Calculated properties

Q: What does DFT (r2SCAN) give for CaLa4Te5 (No. 87)?
A: The lattice constant a is 10.23 Å and the c lattice constant is 6.476 Å.

Task: estimate the r2SCAN+D3(BJ) result for S substituting for Bi in Ca4Bi2O (I4/mmm) (1 in 10).
Answer: theoretical width of the largest electronic gap close to EF 1.309 eV and theoretical electronic gap between occupied and empty levels 0.000 eV

Q: What does r2SCAN+D3(BJ)-ATM give for the (001) surface of TaNb4 (I4/m) (8.2 Å film)?
A: The DOS within ~0.2 eV of EF is 0.893 states/eV per atom.

Task: estimate the DFT-PBEsol result for La6Ru6Zn2Cd (No. 71).
Answer: formation energy from the elements -0.18 eV atom⁻¹

Q: What does r2SCAN+D3(BJ)-ATM give for a neutral Ga-site vacancy (site 3 of 3) in Sc2In3Ga3N8 (No. 8) (32 atoms/cell) (remark: doubtful: the cell, or its vacuum, may be too small for this result)?
A: The theoretical width of the largest electronic gap close to EF is 0.395 eV and the theoretical electronic gap between occupied and empty levels is 0.395 eV.

Task: estimate the HSE03 result for NiTa2F12 (No. 2).
Answer: magnetic moment 0.13 μB per atom

Q: What does DFT-PBEsol give for the (010) face of GaAlB2P4 (No. 8) (t_film = 7.0 Å)?
A: The IP is 5.45 eV.

Q: What does vdW-DF2 give for neutral B at an interstitial site in Ba2Pd6GeAs (No. 166) (relative to the pure elements, supercell of 30 atoms) (remark: doubtful: it includes the strain energy of another functional's geometry)?
A: The formation enthalpy is 2.16 eV.

Q: What does DFT-PBEsol give for Zn substituting for Hg in RhHg2 (P4/mmm) (1 in 16)?
A: The energy of substitution is -0.15 eV.

Task: estimate the DFT (r2SCAN) result for the (10-10) face of Sc3CoAl3Sn2 (No. 189) (t_film = 18.0 Å).
Answer: theoretical electronic band gap 0.00 eV

Q: What does DFT (r2SCAN) give for substitutional Fe in diamond cubic Sn (dopant: Fe, 3.12%)?
A: The DOS within ~0.4 eV of EF is 0.175 states/eV per atom and the max. atomic spin moment ms is 3.438 μ_B.

Q: What does DFT-PBEsol give for a Ru-for-Ta substitution in BaTa2O6 (No. 162) (dopant: Ru, 25%)?
A: The total spin moment ms of the cell is 3 μ_B and the max. atomic spin moment ms is 1.969 μ_B.

Task: estimate the hybrid DFT (HSE06) result for a neutral P-site vacancy (site 3 of 3) in Ga8NP7 (No. 146) (relative to the pure elements, supercell of 32 atoms).
Answer: formation enthalpy 1.91 eV

Task: estimate the DFT (r2SCAN) result for MnAl2 (No. 63).
Answer: total spin moment ms of the cell 28.33 μ_B and max. atomic spin moment ms 2.741 μ_B

Task: estimate the DFT (r2SCAN) result for the (110) surface of Sr2AgGa (P4/mmm) (8.1 Å film).
Answer: average nearest-neighbor distance ⟨dNN⟩ 3.290 Å, film thickness (nucleus to nucleus) 5.585 Å and shortest interatomic distance 3.203 Å

Q: What does r2SCANh give for cubic BN?
A: The theoretical width of the largest electronic gap close to EF is 5.752 eV and the theoretical electronic gap between occupied and empty levels is 5.752 eV.
In experiments on BN (F-43m), the band gap is 6.4 eV (zincblende, 300 K, indirect).

Task: estimate the hybrid DFT (HSE06) result for the (10-10) face of La4AgZn2Al (No. 166) (t_film = 7.6 Å).
Answer: theoretical electronic band gap 0.00 eV

Q: What does hybrid DFT (HSE06) give for a Cd-for-Zn substitution in Sc4CoZnGa2 (No. 166) (sublattice concentration 1/4)?
A: The DOS within ~0.4 eV of EF is 0.357 states/eV per atom, the spin polarisation in the vicinity of the Fermi level is 0.23 %, the total spin moment ms of the cell is 2.962 μ_B and the max. atomic spin moment ms is 1.884 μ_B.

Q: What does DFT-PBEsol give for a Ca-for-La substitution in La2Ru3Fe (No. 166) (sublattice concentration 1/8)?
A: The energy of substitution is 0.67 eV.

Q: What does hybrid DFT (HSE06) give for the (10-10) face of LiAuH2 (No. 166) (t_film = 9.1 Å)?
A: The IP is 4.62 eV.

Task: estimate the DFT (r2SCAN) result for a neutral Ti vacancy in TiMnO4 (Cccm) (36-atom cell).
Answer: theoretical width of the largest electronic gap close to EF 0.951 eV and theoretical electronic gap between occupied and empty levels 0.044 eV

Q: What does r2SCAN+rVV10 give for the (001) surface of La3Co (Pnma) (6.5 Å film)?
A: The surface energy per unit area is 0.95 J/m2.

Task: estimate the DFT (r2SCAN) result for RbCaVI2Cl4 (No. 5).
Answer: average volume per atom 34.3 Å^3/atom

Task: estimate the MACE-MPA-0 (machine-learned potential) result for a Hg-for-Al substitution in ZrAgAl (No. 194) (sublattice concentration 1/12).
Answer: energy of substitution 0.66 eV